First-principles data

At the r²SCAN+rVV10 level, a shorted capacitor of polar (Pca21) ZrO2 (001) on Ti-ended TiN(111) and under Mo(110) (8 cation planes thick, rock-salt TiN and bcc Mo strained to fit the film, abrupt single-domain model, polarization counted from cubic fluorite, polarized away from the top interface) (remark: not checked against measurements; a band edge is near the Fermi level in r2SCAN+rVV10, so carriers may spill into the film) shows a Pz(mid-film structure) − Pz(cubic fluorite) at zero field of 40.2 μC cm⁻² and a D-field in the middle of the film of 37.2 μC cm⁻².

According to r²SCAN+rVV10, a shorted FeCAP made of (001)-oriented Pca21 Hf0.5Zr0.5O2 and (111)-oriented, nitrogen-terminated TiN electrodes (8 cation layers, ordered alloy, rock-salt TiN pseudomorphic to the film, abrupt, single domain, P = 0 for cubic fluorite, 1/2 O vacancy per outermost top-interface cation, P pointing at the top interface) (remark: not checked against measurements; an electrode reconstructed) has a Pz(mid-film structure) − Pz(cubic fluorite) at zero field of 59.8 μC cm⁻², a D-field in the middle of the film of 60.2 μC cm⁻² and an out-of-plane lattice strain in the center of the film relative to bulk under the same in-plane strain of -0.6 %.

At the r²SCAN+rVV10 level, FE Hf0.5Zr0.5O2(111) (Pca2_1) between (111)-oriented platinum plates with no voltage across them (6 cation planes thick, ordered alloy, fcc Pt strained to fit the film, abrupt single-domain model, polarization counted from cubic fluorite, with 1/2 N added for each outermost cation at its top interface, polarized toward the top interface) (remark: not checked against measurements; an electrode reconstructed) shows a Pz(mid-film structure) − Pz(cubic fluorite) at zero field of 29.1 μC cm⁻², a D-field in the middle of the film of 28.1 μC cm⁻² and an out-of-plane lattice strain in the center of the film relative to bulk under the same in-plane strain of 0.1 %.

According to r²SCAN+rVV10, a shorted capacitor of polar (Pca21) Hf0.5Zr0.5O2 (111) between Ru(0001) electrodes (6 cation planes thick, ordered alloy, hcp Ru strained to fit the film, abrupt single-domain model, polarization counted from cubic fluorite, with Pt in place of the metal of the electrode's first plane at its top interface, polarized toward the top interface) (remark: not checked against measurements) has a Pz(mid-film structure) − Pz(cubic fluorite) at zero field of 35.2 μC cm⁻², a D-field in the middle of the film of 36.1 μC cm⁻², an out-of-plane lattice strain in the center of the film relative to bulk under the same in-plane strain of 0.0 % and a mean bulk cation–anion polar displacement along the out-of-plane direction of 0.17 angstrom.

At the r²SCAN+rVV10 level, a shorted FeCAP made of (001)-oriented Pca21 HfO2 and (111)-oriented, titanium-terminated TiN electrodes (8 cation planes thick, rock-salt TiN strained to fit the film, abrupt single-domain model, polarization counted from cubic fluorite, with 1/2 O removed and 1/2 F added for each outermost cation at its top interface, polarized away from the top interface) (remark: not checked against measurements) shows a Pz(mid-film structure) − Pz(cubic fluorite) at zero field of 53.9 μC cm⁻², a D-field in the middle of the film of 53.8 μC cm⁻², an out-of-plane lattice strain in the center of the film relative to bulk under the same in-plane strain of -0.1 % and a mean bulk cation–anion polar displacement along the out-of-plane direction of 0.29 angstrom.

According to r²SCAN+rVV10, tetragonal P4mm BaTiO3 (001) grown on a SrO-terminated SrRuO3(001) bottom electrode and capped with a Pd(001) top electrode, in short circuit (17-cation-plane film with TiO2 terminations, cubic-perovskite SrRuO3 and fcc Pd matched to the film in-plane lattice, sharp interfaces, single domain, P pointing toward the bottom interface) (remark: not checked against measurements; a band edge is near the Fermi level in r2SCAN+rVV10, so carriers may spill into the film) has a zero-field polarization Pz of the local structure in the middle of the film of 31.2 μC cm⁻².

At the r²SCAN+rVV10 level, a shorted capacitor of monoclinic (P21/c) HfO2 (001) between O-ended IrO2(100) electrodes (8 cation planes thick, clamped to the polar phase's lattice, twofold axis a along the polar phase's long axis, rutile IrO2 strained to fit the film, abrupt single-domain model) (remark: not checked against measurements; the electrode is strained by up to 5.1%; an electrode reconstructed) shows a Pz(mid-film structure) − Pz(cubic fluorite) at zero field of 1.3 μC cm⁻², a D-field in the middle of the film of 2.0 μC cm⁻² and an out-of-plane lattice strain in the center of the film relative to bulk under the same in-plane strain of 0.4 %.

At the r²SCAN+rVV10 level, a ferroelectric Pca2_1 Hf0.5Zr0.5O2(001) film sandwiched between Mo(110) electrodes under short-circuit conditions (8 cation planes thick, ordered alloy, bcc Mo strained to fit the film, single domain, polarization counted from cubic fluorite, with In in place of all the outermost cations and 1/2 O removed for each outermost cation at its top interface, polarized away from the top interface) (remark: not checked against measurements; an interface reacted) shows a Pz(mid-film structure) − Pz(cubic fluorite) at zero field of 28.4 μC cm⁻², a D-field in the middle of the film of 23.5 μC cm⁻² and an out-of-plane lattice strain in the center of the film relative to bulk under the same in-plane strain of 0.7 %.

At the r²SCAN+rVV10 level, a wurtzite Al0.67Sc0.33N(0001) film sandwiched between Ti-terminated TiN(111) electrodes under short-circuit conditions (8 cation planes thick, ordered alloy with zigzag chains of the rarer cation, rock-salt TiN strained to fit the film, single domain, with Al in place of the metal of the electrode's first plane at its top interface, polarized toward the top interface) (remark: not checked against measurements; the electrode is strained by up to 5.6%) shows an out-of-plane polarization change ΔPz from the layered hexagonal phase to the film-center structure at zero field of 111.5 μC cm⁻², a D-field in the middle of the film of 114.3 μC cm⁻² and an out-of-plane lattice strain in the center of the film relative to bulk under the same in-plane strain of 0.8 %.

At the r²SCAN+rVV10 level, a shorted FeCAP made of (001)-oriented Pca21 Hf0.5Zr0.5O2 and (111)-oriented, tantalum-terminated TaN electrodes (8 cation planes thick, ordered alloy, rock-salt TaN strained to fit the film, abrupt single-domain model, polarization counted from cubic fluorite, with 1/2 O removed and 1/2 N added for each outermost cation at its top interface, polarized toward the top interface) (remark: not checked against measurements; an electrode reconstructed; a band edge is near the Fermi level in r2SCAN+rVV10, so carriers may spill into the film) shows a Pz(mid-film structure) − Pz(cubic fluorite) at zero field of 45.7 μC cm⁻² and a D-field in the middle of the film of 43.7 μC cm⁻².

At the r²SCAN+rVV10 level, a (001)-oriented ferroelectric PbZr0.5Ti0.5O3 film (P4mm) sandwiched between short-circuited TiC(001) electrodes (16 cation planes thick, ending in (Zr,Ti)O2 below and PbO above, ordered alloy, rock-salt TiC strained to fit the film, abrupt single-domain model, polarized away from the top interface) (remark: not checked against measurements; the electrode is strained by up to 7.7%; carriers spilled into the film in r2SCAN+rVV10, so barriers and fields reflect a pinned band edge, not the interface) shows a zero-field polarization Pz of the local structure in the middle of the film of 71.9 μC cm⁻² and a D-field in the middle of the film of 69.1 μC cm⁻².

At the r²SCAN+rVV10 level, a w-Al0.67Sc0.33N(0001) capacitor (Mo(110) electrodes, shorted, V = 0) (8 cation planes thick, ordered alloy with zigzag chains of the rarer cation, bcc Mo strained to fit the film, single domain, with Ti in place of the metal of the electrode's first plane at its top interface, polarized away from the top interface) (remark: not checked against measurements) shows an out-of-plane polarization change ΔPz from the layered hexagonal phase to the film-center structure at zero field of 111.7 μC cm⁻², a D-field in the middle of the film of 114.6 μC cm⁻², an out-of-plane lattice strain in the center of the film relative to bulk under the same in-plane strain of 0.7 % and a mean bulk cation–anion polar displacement along the out-of-plane direction of 0.50 angstrom.